Simulation summary

compound & system & functional & Wiberg bond index (WBI) between Hf and F & lowest Hf–hydroxide bond order (Wiberg) & Hf–OH Wiberg bond order (highest value) \\
\hline
[HfF(OH)5]2- (solvent: water) & six-coordinate octahedral, total spin 0 & ωB97M-V/SMD//B3LYP-D4 with no outer waters & 0.55 & 0.62 & 0.65 \\